crystal & space group & system & theory & remark & result \\
\hline
CoAl & Pm$\bar{3}$m & freestanding 0.8-nm-thick (110)-oriented thin film, thickness: 4 atomic layers, top-side adsorbate: ordered O at 8.9 atoms/nm², temperature: 300 K, transport direction: [001] & RPBE on rescaled PBEsol geometries & not checked against measurements & G$_{ball}$/W 10.1 G₀/nm; area-normalized ballistic conductance 0.961 ×10¹⁵ S/m²; ratio of ballistic conductance per cross-sectional area to that of the bulk 2.06; fraction of bulk conductivity at the same constant scattering time 1.40; ballistic conductance normalised by that of the bare film for the same transport direction 1.09 \\
gas-phase dissociation MoO2(acac)2⁻ → MoO(acac)2 + O⁻ & - & acac: acetylacetonato & ωB97M-V//ωB97X-D3(BJ) & not checked against measurements; far from the other functionals & ΔE of dissociation at 0 K 4.87 eV \\
CH$_2$CCH$_2$* on Al/Ir-terminated IrAl(110) & - & - & detailed balance with unit sticking on rev-vdW-DF2 & this method missed its lab check on binding energies & log10 of the desorption rate constant in s⁻¹ at 200 °C -0.6; log10 of the desorption rate constant in s⁻¹ at 300 °C 2.6; log10 of the desorption rate constant in s⁻¹ at 400 °C 4.8 \\
Cu in place of one Si atom 1.9 Å below the Si-terminated TaSi2(10-12) surface & - & - & r²SCAN+rVV10 on rescaled rev-vdW-DF2 geometries & the same calculation in rev-vdW-DF2 missed its lab check on pure metals & Cu_Si defect formation energy with chemical potentials from solid Cu and solid Si 1.48 eV; impurity segregation energy, E(this site) − E(same site type 4.2 Å deep) 0.11 eV \\
CH$_3$NC(ads) on Mo(110) & - & - & r²SCAN+rVV10//rev-vdW-DF2 & the same calculation in rev-vdW-DF2 missed its lab check & formation energy w.r.t. CH$_4$(g) + NH$_3$(g) + H$_2$(g) 1.33 eV \\
NaLuPd$_6$O$_8$ & Pm$\bar{3}$ & r2SCAN lattice parameters and atomic positions & LAK & it has a gap, or nearly one, in some functional, so may be no metal & v$_F$ (Fermi-surface average) 1.88 ×10⁵ m/s \\
loss of one H atom from adsorbed AlH$_2$(CH$_3$) to the surface, forming AlH(CH$_3$)* and H*, on Al-terminated RuAl(100) & - & - & RPBE//rev-vdW-DF2 & the saddle has no imaginary mode on a rigid slab & intrinsic activation energy of the surface step, from the adsorbed reactant 1.07 eV; E$_a$,app (from the gas-phase reactant) -0.85 eV \\
distorted, bare (100) slab of cubic TaN & - & Cl atom (bonded to Ta of the surface; Cl-surface Ta 2.41 Å) of reacted Cl2 (split into 2 × Cl (on Ta)), adsorbed at an areal density of 0.65/nm² & r²SCAN ΔSCF on r²SCAN+rVV10 geometries & its lab check passed, but had no case like this; the thin slab distorts; the surface is metastable, as it has a lower form; the slab is probably too thin, so it may be 0.4 eV off; other products may be lower & Fermi-referenced Cl 2p3/2 XPS binding energy calibrated to a single measured peak 198.49 eV \\
amorphous SiO2 with 4.1 OH per nm² & - & reaction O-Si(nPr)Cl2* + H2O → O-Si(nPr)Cl(OH)* + HCl (co-reactant's ligand exchange; following O-H* + Si(nPr)Cl3 → O-Si(nPr)Cl2* + HCl; the grafted Si is bonded to one O of the surface), 1.45 nm² cell & r²SCAN+rVV10 & one patch of a glass that a learned potential made & transition-state Bader charge of the reacting Si atom 3.06 e; transition-state Bader charge of the reacting Cl atom -0.76 e; transition-state Bader charge of the reacting O atom -1.30 e; transition-state Bader charge of the reacting H atom 0.63 e \\
wurtzite-phase Al$_{0.67}$Sc$_{0.33}$N(0001) layer between two molybdenum (110) contacts held at the same potential & - & 8 cation planes thick, ordered alloy with zigzag chains of the rarer cation, bcc Mo strained to fit the film, abrupt single-domain model, with 2/3 N added for each outermost cation at its top interface & PBEsol with a finer k-mesh on r²SCAN+rVV10 geometries & not checked against measurements; an electrode reconstructed & energy difference between polarization states (up minus down) -1.35 J m⁻² \\
NiSi$_2$ & Fm$\bar{3}$m & randomly located oxygen interstitial defects (O_i), 2.9 for every 100 atomic sites of the perfect crystal & r²SCAN on PBEsol geometries & - & density of states at the Fermi level 0.27 states/(eV atom) \\
a-TiO$_2$ slab with 4.1 surface OH per nm² & - & reaction MoCl5 → MoCl4* + Cl* at a full inhibitor layer of butanethiol (bound by BuSH + OH* → C4H9S* + H2O; 2.7 per nm²), 10 Pa gas pressure, 1.46 nm² cell & transition-state theory on HSE06-D3(BJ)//r²SCAN+rVV10 & not checked against measurements; from a constrained structure, not a true saddle; one patch of a glass that a learned potential made; the product can fall back, so it assumes a further step that takes 1 s; with estimated vibrations & log10 of the site-normalised net rate (s⁻¹) at 250 °C, parallel reactions not considered -6.0; log10 of the site-normalised net rate (s⁻¹) at 400 °C, parallel reactions not considered -6.0; log10 of the site-normalised net rate (s⁻¹) at 550 °C, parallel reactions not considered -7.4 \\
amorphous 2:1:1 indium-gallium-zinc oxide & - & Ga atom (bonded to 5 O at 1.90 to 1.99 Å), quenched, defect-free, sample ID 2 & DFT-r2SCAN & such values missed their lab check; a learned potential made the glass & gallium-71 quadrupolar coupling C_Q 11.4 MHz; EFG tensor asymmetry 0.76 \\
F occupying the oxygen site in amorphous 1:1:4 In-Ga-Zn oxide & - & charge +1, as a fluoride ion, with F bonded to Zn at 2.07 Å, Zn at 2.07 Å, Zn at 2.15 Å, In at 2.37 Å & DFT-r2SCAN & a learned potential made the glass & highest harmonic vibrational frequency of the defect atoms (host fixed) 378 cm-1; Bader charge of that F -0.80 e \\
initially bare Si(100), with buckled dimers (p(2×2)), then modified (added HBr: 1.7 per nm²) & - & recoil ejection of Br from the surface, kick along the outward normal to the Br atom, which has 1 Br-Si bond to the surface and is outermost, 1.18 nm² cell at 0 K & DFT-r2SCAN & - & pre-kick Br-Si surface-attachment bond length 2.25 Å; QTAIM charge of the kicked Br atom prior to the kick -0.67 e \\
an antiparallel bilayer of ZrSe2 on GaSe in AbbA BaC stacking & - & sites lettered from the bottom, anions in capitals, strained to a common lattice & optB86b-vdW & not checked against measurements & VB edge position relative to E$_{vac}$ on the upper side -5.718 eV; conduction band edge with respect to the vacuum level above the slab -5.309 eV \\
sphalerite-structure GaN:(Zn,Mo) with 12.5 at.% Zn and 4.17 at.% Mo relative to all cations & - & unstressed, disorder represented by a single Ga$_{40}$Zn$_6$Mo$_2$N$_{48}$ quasirandom cell & DFT (LDA) & not checked against measurements & lattice constant a 4.480 Å \\
tetragonal WSi2 & I4/mmm & (100) top surface, current along [010], single crystal with fully diffuse surfaces & r²SCAN + a Boltzmann size-effect model & not checked against measurements; its bulk resistivity comes from a calculation that missed its lab check & resistivity of a 5 nm wide square wire at 295 K 91.4 μΩ·cm; resistivity of a 10 nm wide square wire at 295 K 54.0 μΩ·cm; resistivity of a 20 nm wide square wire at 295 K 34.1 μΩ·cm \\
reaction in water from reactants H$_3$PO$_4$ and SiF(OH)$_2$(NHSiH$_3$) to products SiH$_3$(NH$_2$) and SiF(OH)$_2$(OP(O)(OH)$_2$) & - & purely implicit solvation in pure water, undissociated molecules at 1 M & r²SCAN-D4/SMD//B3LYP-D4 & checked against only a few measurements & free energy of reaction ΔG$_r$ (T = 25 °C) -24.4 kJ mol⁻¹ \\
AlCl₂I adsorbed on NiAl(110) exposing both Al and Ni atoms & - & - & optB88-vdW//rev-vdW-DF2 & the same calculation in rev-vdW-DF2 missed its lab check; a pose with a barely broken bond is lower; some starts fell apart, so it may be short-lived & binding energy to the surface (negative if bound) -1.83 eV; ΔE$_{form}$ (ref. Al(s), HCl(g), HI(g), H$_2$(g)) -5.00 eV \\
aminated monoclinic HfO2(001), with 3.8 bridging NH2 and 3.8 bridging OH per nm² & - & band of the antisymmetric N-H stretch of NH2 bonded to two Hf (4 modes per cell), 1.1 nm² cell & r²SCAN+rVV10 & not checked against measurements & IR intensity per cell from the dynamic dipole normal to the surface 5.1 km/mol \\
RuSi & Pm$\bar{3}$m & ruthenium-site fluorine & r²SCAN + defect scattering theory & not checked against measurements & dilute-limit defect resistivity per at.% 11.3 μΩ cm per at.% \\
Si$_{44}$N$_{62}$H$_{26}$ supercell representing amorphous SiN:H with 20 at% H & - & reaction Si-N + H2 → Si-H + H-N of one molecule with one Si-N bond, avg. over 3 typical bond sites & rev-vdW-DF2 on r²SCAN+rVV10 geometries & barely checked against measurements; the glass is a bond-switching model; probably about 0.2 eV too low, to judge by coupled cluster on molecules; at some sites the attacked bond doesn't fully break & transition-state energy relative to the gas-phase molecule and pristine glass 2.52 eV; E$_{TS}$ − E(lowest state of the molecule beside the bond) 2.29 eV \\
amorphous InGaZnO4 of low density (4.75 g/cm³) & - & Ga atom (neighbours O at 1.82, 1.85, 1.88 and 1.96 Å; nearest metal In at 2.94 Å; 2.52 Å from the defect) at interstitial H (charge +1; as a hydroxyl; nearest metals Zn at 2.4 Å, Ga at 2.5 Å, Ga at 2.6 Å, In at 2.8 Å and In at 3.0 Å) & DFT-r2SCAN & such values missed their lab check; a learned potential made the glass; includes a lasting rearrangement of the glass & gallium-71 quadrupolar coupling C_Q 21.6 MHz; EFG tensor asymmetry 0.57 \\
B–O bond scission by H$_3$PO$_4$(aq) in the BF$_2$-OSi(OH)$_3$ cluster model of borosilicate glass & - & 3 extra explicit H2O, [etchant] = 1 M, associative pathway & ωB97M-V/SMD//B3LYP-D4 & this method missed its lab check; rough, as its top isn't a saddle & Gibbs energy of activation at 25 °C taken as the largest increase from the reactants or any preceding minimum 74.9 kJ mol⁻¹; log₁₀(k$_{TST}$/s⁻¹) per bond (25 °C, [etchant] = 1 M) -0.3; log_10 of the second-order transition-state theory rate constant per bond in M⁻¹ s⁻¹ (25 °C, dilute limit) 5.4 \\
clean W(110) surface & - & reaction [I]* + HfCp(NMe2)3 → NMe2* + [I]Hf(C5H5)(NMe2)2 (HfCp(NMe2)3 = (cyclopentadienyl)tris(dimethylamido)hafnium) at a full inhibitor layer of iodoethane (bound by EtI → C2H4* + I* + ½ H2; 2.7 per nm²), slab cell with a surface area of 1.48 nm² & r²SCAN+rVV10 & not checked against measurements & E$_{TS}$ relative to the separated reactants 1.05 eV; E$_a$ from the adsorbed state 1.82 eV; energy of the adsorbed products relative to the separated reactants -0.13 eV; E(separated products) − E(separated reactants) 0.31 eV \\
single Mo adatom on Cu(100) with Ir in a quarter of its top layer & - & - & transition-state theory on PBEsol with r²SCAN+rVV10's prefactor & not checked against measurements; the adatom is metastable, as it's lower once it enters or rearranges the surface; functionals disagree on its spin; the added element's arrangement is assumed; the prefactor is assumed, and may be tenfold off & exchange frequency per pathway with a surface atom at 25 °C 410000 s⁻¹; exchange frequency per pathway with a surface atom at 100 °C 1.3e+07 s⁻¹; exchange frequency per pathway with a surface atom at 250 °C 6.6e+08 s⁻¹; exchange frequency per pathway with a surface atom at 400 °C 5.8e+09 s⁻¹ \\
aqueous conversion of [Pb(H3SiO4)(H2O)3]⁺ (distorted seesaw, singlet, ligand bound by 1 O, protonated at O ×3) to [Pb(H3SiO4)(H2O)2]⁺ (trigonal pyramidal, singlet, ligand bound by 1 O, protonated at O ×3) & - & balanced by liquid water; ligand, in any protonation state: silicate & LC-ωPBE-D3(BJ)/SMD//B3LYP-D4 with no outer waters & not checked against measurements & standard Gibbs free energy change at 25 °C -6.1 kJ mol⁻¹ \\
a-SiBCN containing 8 at.% H (Si$_{28}$B$_{24}$N$_{54}$C$_8$H$_{10}$ cell) & - & reaction B-C + H2O → B-OH + H-C of one molecule with one B-C bond, one 1.59 Å B-C bond singled out for a low TS, attacked B center bearing 2 N and 1 C, outgoing C attached to 3 B and 1 Si with its other bonds 99°, 116° and 126° from the one that breaks & r²SCAN+rVV10 & the glass is a bond-switching model; this glass's gap and easiest reactions may be those of defects & zero-point energy correction to the pre-reaction complex energy (relative to the free gas and the empty glass) 0.14 eV; zero-point energy correction to the transition-state energy relative to the free gas and the empty glass -0.02 eV; ZPE-corrected minus uncorrected reaction energy (both measured from the free gas and the empty glass) 0.16 eV \\
pseudomorphic iron on silver (110) & - & - & RPBE & the same calculation in r2SCAN+rVV10 missed its lab check on wetting; two layers have merged into one denser, buckled layer & layer-resolved formation energy per atom, ML 2, relative to unstrained bulk metal 0.49 eV; layer-resolved formation energy per atom, ML 3, relative to unstrained bulk metal -0.19 eV \\
TiSi$_2$ & Cmcm & Ti-rich by 0.2 at.% & RPBE + transition-state theory with r²SCAN vibrations & the same calculation in r2SCAN missed its lab check on diffusion in compounds; leaves out a mechanism that could be faster; a lower path may exist & E$_a$ of Ti net-transport diffusivity (not tracer) at 300 °C, ∥ c 4.56 eV; log₁₀ of the c-axis Ti diffusivity for net mass transport (not the tracer diffusivity) in cm²/s at 100 °C -58.6; log₁₀ of the c-axis Ti diffusivity for net mass transport (not the tracer diffusivity) in cm²/s at 300 °C -37.2; log₁₀ of the c-axis Ti diffusivity for net mass transport (not the tracer diffusivity) in cm²/s at 400 °C -31.2 \\
a-InGaO (In:Ga = 2:1) & - & In atom (with a share of the trapped electrons; neighbours O at 2.09, 2.25, 2.35, 2.40, 2.42 and 2.46 Å; nearest metal In at 2.90 Å; 6.41 Å from the defect) at interstitial H (charge -1; as a hydroxyl; nearest metals Ga at 2.3 Å, In at 2.6 Å, Ga at 2.7 Å, In at 3.0 Å and Ga at 3.5 Å) & r²SCAN ΔSCF & not checked against measurements; a learned potential made the glass; it may ionize in a larger cell; metals trap two of the electrons, and in HSE06 such forms are almost never as stable as charge +1; includes a lasting rearrangement of the glass; without the cell's charged background, about 0.2 eV higher per unit of positive charge & In 3d XPS binding energy shift vs. the mean over In atoms in the defect-free film -0.58 eV \\